Computed values

We ran GW (G₀W₀@PBEsol) on Ga3AlAs4 (space group Pm) (+4.5% shear strain between [001] and [100]) and found that its calculated bandgap energy is 0.9 eV. Experimentally, Ga0.75Al0.25As (alloy, F-43m) has a band gap of 1.81 eV (film, 300 K, direct, reflectivity).